Computed values

r²SCAN predicts that Sr3Ti2SnO9 in P-3m1 has a formation enthalpy of -3.12 eV/atom.